Computed values

H4CdZnO4 (P2/m), sheet, 2 layers / r2SCAN+D3(BJ) / cleavage energy 0.6 J/m2
(100) MoTi surface (Cmmm), 7.9 Å thick film / LDA / work function 3.3 eV
(11$\bar{2}$0) magnesium germanium nitride surface (P3m1), 6.4 Å thick film / vdW-DF-C09 (remark: doubtful: it includes the strain energy of another functional's geometry) / surface energy 1.5 J/m2
ordered Cd$_{0.5}$Zn$_{0.5}$O (Pmc2$_1$) / PBE (remark: doubtful: the gap is so narrow that the bands may be crossed or inverted) / calculated smallest direct gap 0.075 eV
SnPb$_4$S$_5$ (Immm) / MACE-MPA-0 (machine-learned potential) / formation energy -0.5 eV/atom
bcc ruthenium / LDA / density of states within about 0.4 eV of the Fermi level 1.985 states/eV per atom
InGaS2 (R3m), Hg substituting for In, 1 in 7 / PET-MAD-S 1.6 (machine-learned potential) (remark: doubtful: it includes the strain energy of another functional's geometry) / substitution energy 1.3 eV
ordered GeTe$_{0.25}$S$_{0.75}$ (Pm$\bar{3}$m) / PBE / bulk modulus 59 GPa
NbZr$_3$N$_4$ (I4/mmm), neutral Zr vacancy (site 3 of 3), 32-atom supercell, referenced to the pure elements / r2SCAN+rVV10 (remark: doubtful: it includes the strain energy of another functional's geometry) / formation energy 3.1 eV
(010) ordered Sc$_{0.5}$Al$_{0.5}$N surface (Pna2$_1$), 13.7 Å thick film / PBEsol / ionization energy 4.4 eV
SnVSe$_3$S, 2D slab / PBE (remark: doubtful: the average over energy may be far from the value at the Fermi level itself, and can even change the other way) / density of states within about 0.4 eV of the Fermi level 0.471 states/eV per atom
SnPbSTe (R3m) / PBE (remark: doubtful: it includes the strain energy of another functional's geometry) / formation energy -0.4 eV/atom
sodium hydrosulfide, thin (100)-oriented layer, ca. 11 Å thick, in the ordered crystal's own setting, outermost Na sites occupied by K / HSE06@PBE / calculated smallest direct gap 3.897 eV
(110) NiPtFe$_2$ surface (Pmmm), 4.2 Å thick film / PBE / net magnetic moment 1.8 μB/atom
MoSi3C4 (P3m1), (11-20) surface, 6.2 Å film / PBEsol (remark: doubtful: the gap is so narrow that the bands may be crossed or inverted) / calculated band gap 0.1 eV
Cu2InAlO4 (R-3m), (11-20) surface, 6.1 Å film / SevenNet-0 (machine-learned potential) / surface energy 0.6 J/m2